Simulation summary

Within r2SCAN meta-GGA, an ordered alloy with Se substituting for 1 of 16 Ru atoms in Ru (ruthenium) (P63/mmc) (neutral Ru15Se cell of symmetry Pm, in tension along [0001], other stresses relaxed) (remark: run without spin, though a magnetic state lies lower at the highest stress; the cell distorts with no load, and only one orientation of that was followed) is found to have a tensile stress (true) at 11.2% extension of 27.4 GPa and a tensile stress (true) at 12.5% extension of 26.6 GPa. TiAl (P4/mmm) (L10 structure, in uniaxial strain normal to (100), lateral lattice held) was studied in r2SCAN meta-GGA (remark: run without spin, though a magnetic state lies lower at the highest stress; past the first instability in r2SCAN), where its tensile stress (true) at 21% extension equals 24.2 GPa, its tensile stress (true) at 24% extension equals 24.8 GPa, its tensile stress (true) at 27% extension equals 24.9 GPa, its tensile stress (true) at 30% extension equals 24.7 GPa and its tensile stress (true) at 33% extension equals 24.1 GPa. Within r2SCAN meta-GGA, an ordered alloy with P on 1 of 16 W sites in W (Im-3m) (neutral W15P cell of symmetry Pm-3m, in tension along [100], other stresses relaxed) is found to have a tensile stress (true) at 1% extension of 3.50 GPa, a tensile stress (true) at 2.5% extension of 8.29 GPa, a tensile stress (true) at 5% extension of 14.9 GPa, a tensile stress (true) at 7.5% extension of 20.0 GPa, a tensile stress (true) at 10% extension of 23.6 GPa and a tensile stress (true) at 12.5% extension of 25.5 GPa. Within DFT (PBEsol), hexagonal GaP (gallium phosphide) (P63mc) (WZ, [0001] tension, other σij = 0) is found to have a tensile stress (true) at 1% extension of 1.73 GPa, a tensile stress (true) at 2.5% extension of 4.23 GPa, a tensile stress (true) at 5% extension of 8.00 GPa, a tensile stress (true) at 7.5% extension of 11.2 GPa, a tensile stress (true) at 10% extension of 13.7 GPa and a tensile stress (true) at 12.5% extension of 15.5 GPa. Within RPBE, cubic ZrN (zirconium nitride) (Fm-3m) (stretched along [110], otherwise unconstrained) is found to have a tensile stress (true) at 1% extension of 3.20 GPa, a tensile stress (true) at 2.5% extension of 7.78 GPa, a tensile stress (true) at 5% extension of 14.8 GPa, a tensile stress (true) at 7.5% extension of 20.9 GPa, a tensile stress (true) at 10% extension of 26.4 GPa and a tensile stress (true) at 12.5% extension of 30.7 GPa. Within RPBE, an ordered alloy with Se on 1 of 16 Cu sites in Cu (Fm-3m) (neutral Cu15Se cell of symmetry Im-3m, in tension along [110], other stresses relaxed) is found to have a tensile stress (true) at 10% extension of 3.49 GPa. Within r2SCAN meta-GGA, hexagonal Ge3N4 (germanium nitride) (P63/m) (β-Si3N4 type, [0001] tension, other stress components relaxed) is found to have a tensile stress (true) at 15% extension of 35.9 GPa, a tensile stress (true) at 17.5% extension of 37.7 GPa, a tensile stress (true) at 20% extension of 38.4 GPa, a tensile stress (true) at 22.5% extension of 38.5 GPa and a tensile stress (true) at 25% extension of 37.7 GPa. TaC (Fm-3m) (in tension along [111], other stresses relaxed) was studied in DFT (PBEsol) (remark: past the first instability in r2SCAN), where its tensile stress (true) at 12.5% extension equals 51.3 GPa, its tensile stress (true) at 15% extension equals 59.3 GPa, its tensile stress (true) at 17.5% extension equals 66.2 GPa, its tensile stress (true) at 20% extension equals 72.3 GPa, its tensile stress (true) at 22.5% extension equals 77.5 GPa and its tensile stress (true) at 25% extension equals 81.4 GPa. hexagonal Re (rhenium) (P63/mmc) (stretched along [0001], otherwise unconstrained) was studied in r2SCAN meta-GGA (remark: in r2SCAN the structure is unstable, or nearly so, even before it's strained), where its tensile stress (true) at 15% extension equals 53.7 GPa, its tensile stress (true) at 17.5% extension equals 56.9 GPa, its tensile stress (true) at 20% extension equals 57.8 GPa, its tensile stress (true) at 22.5% extension equals 57.3 GPa and its tensile stress (true) at 25% extension equals 55.5 GPa. hexagonal VSi2 (vanadium disilicide) (P6222) (C40, tension ∥ [0001], all other σij = 0) was studied in RPBE, where its tensile stress (true) at 1% extension equals 3.76 GPa, its tensile stress (true) at 2.5% extension equals 8.89 GPa, its tensile stress (true) at 5% extension equals 16.1 GPa, its tensile stress (true) at 7.5% extension equals 21.7 GPa, its tensile stress (true) at 10% extension equals 26.2 GPa and its tensile stress (true) at 12.5% extension equals 29.6 GPa. Within r2SCAN meta-GGA, hexagonal Co (cobalt) (P63/mmc) (under uniaxial strain perpendicular to (11-20), in-plane lattice parameters fixed) is found to have a tensile stress (true) at 1.2% extension of 3.80 GPa, a tensile stress (true) at 2.1% extension of 6.29 GPa, a tensile stress (true) at 2.6% extension of 7.34 GPa, a tensile stress (true) at 3% extension of 8.40 GPa, a tensile stress (true) at 3.8% extension of 9.82 GPa and a tensile stress (true) at 4.5% extension of 10.6 GPa. HfS2 (P-3m1) (1T polytype, in tension along [2-1-10], other stresses relaxed) was studied in optB88-vdW (remark: past the first instability in r2SCAN+rVV10), where its tensile stress (true) at 25% extension equals 18.4 GPa and its tensile stress (true) at 25.6% extension equals 18.2 GPa. Within RPBE, cubic In2O3 (indium oxide) (Ia-3) (bixbyite structure, uniaxial tension along [111], other stresses relaxed) is found to have a tensile stress (true) at 1% extension of 1.36 GPa, a tensile stress (true) at 2.5% extension of 3.30 GPa, a tensile stress (true) at 5% extension of 6.12 GPa, a tensile stress (true) at 7.5% extension of 8.34 GPa, a tensile stress (true) at 8.8% extension of 9.12 GPa and a tensile stress (true) at 10% extension of 9.76 GPa. Within RPBE, Pd (Fm-3m) (in tension along [100], other stresses relaxed) (remark: past the first instability in r2SCAN) is found to have a tensile stress (true) at 37.5% extension of 20.4 GPa, a tensile stress (true) at 40% extension of 20.2 GPa and a tensile stress (true) at 42.5% extension of 19.9 GPa. Within r2SCAN meta-GGA, monoclinic ZrO2 (zirconia) (P21/c) (baddeleyite-type, a < b < c setting, β = 99°, fully relaxed uniaxial tension in the [001] direction) (remark: past the peak, where the crystal may have given way) is found to have a tensile stress (true) at 8.4% extension of 15.0 GPa. Within r2SCAN meta-GGA, RhAl (Pm-3m) (in tension along [111], other stresses relaxed) is found to have a tensile stress (true) at 1% extension of 2.96 GPa, a tensile stress (true) at 2.5% extension of 6.83 GPa, a tensile stress (true) at 5% extension of 12.0 GPa, a tensile stress (true) at 7.5% extension of 15.8 GPa, a tensile stress (true) at 10% extension of 18.7 GPa and a tensile stress (true) at 12.5% extension of 20.7 GPa. hexagonal MoSi2 (molybdenum disilicide) (P6222) (C40, tension ∥ [10-10], all other σij = 0) was studied in RPBE (remark: treated as a metal, though r2SCAN gives it a small gap), where its tensile stress (true) at 13.9% extension equals 22.4 GPa, its tensile stress (true) at 15% extension equals 22.3 GPa, its tensile stress (true) at 16.2% extension equals 21.8 GPa and its tensile stress (true) at 17.5% extension equals 20.6 GPa. hexagonal Hf (hafnium) (P63/mmc) (stretched along [10-10], otherwise unconstrained) was studied in DFT (PBEsol) (remark: past the first instability in r2SCAN), where its tensile stress (true) at 22.5% extension equals 12.8 GPa, its tensile stress (true) at 25% extension equals 12.6 GPa and its tensile stress (true) at 27.5% extension equals 12.0 GPa. cubic InAs (indium arsenide) (F-43m) (constant hydrostatic P = 8 GPa, tension ∥ [100], other σij relaxed, σ and ε referenced to the state under P alone) was studied in RPBE, where its tensile stress (true) at 15% extension equals 8.79 GPa and its tensile stress (true) at 17.5% extension equals 10.4 GPa. orthorhombic NiSi (nickel monosilicide) (Pnma) (structure type MnP, lattice parameters b < a < c, loaded normal to (010) under uniaxial strain conditions, zero lateral strain) was studied in RPBE (remark: not well converged with the k-mesh, so an early peak may not be real), where its tensile stress (true) at 1.2% extension equals 2.36 GPa, its tensile stress (true) at 3% extension equals 5.74 GPa, its tensile stress (true) at 6% extension equals 10.9 GPa, its tensile stress (true) at 9% extension equals 15.5 GPa and its tensile stress (true) at 12% extension equals 19.6 GPa. cubic GaSb (gallium antimonide) (F-43m) (relaxed [111] tensile loading at a fixed hydrostatic pressure of −2 GPa, stress and strain measured from equilibrium at that pressure) was studied in RPBE, where its tensile stress (true) at 12.5% extension equals 4.85 GPa, its tensile stress (true) at 13.8% extension equals 4.72 GPa and its tensile stress (true) at 15% extension equals 4.35 GPa. Fe (Im-3m) (in tension along [110], other stresses relaxed) was studied in r2SCAN meta-GGA (remark: functionals differ widely for this metal; past the first instability in PBEsol), where its tensile stress (true) at 30% extension equals 36.2 GPa, its tensile stress (true) at 32.5% extension equals 36.4 GPa, its tensile stress (true) at 35% extension equals 36.2 GPa and its tensile stress (true) at 37.5% extension equals 35.6 GPa. cubic GaN (gallium nitride) (F-43m) (stretched along [100], otherwise unconstrained) was studied in RPBE (remark: past the first instability in r2SCAN), where its tensile stress (true) at 35% extension equals 58.6 GPa, its tensile stress (true) at 37.5% extension equals 59.6 GPa, its tensile stress (true) at 40% extension equals 59.9 GPa, its tensile stress (true) at 42.5% extension equals 59.4 GPa and its tensile stress (true) at 45% extension equals 58.3 GPa. An ordered alloy with W substituting for 1 of 8 Ti atoms in TiN (titanium nitride) (Fm-3m) (neutral Ti7WN8 cell of symmetry Fm-3m, in tension along [100], other stresses relaxed) was studied in r2SCAN meta-GGA, where its tensile stress (true) at 1% extension equals 5.70 GPa, its tensile stress (true) at 2.5% extension equals 13.0 GPa, its tensile stress (true) at 5% extension equals 22.3 GPa, its tensile stress (true) at 7.5% extension equals 28.7 GPa, its tensile stress (true) at 10% extension equals 32.3 GPa and its tensile stress (true) at 12.5% extension equals 33.8 GPa.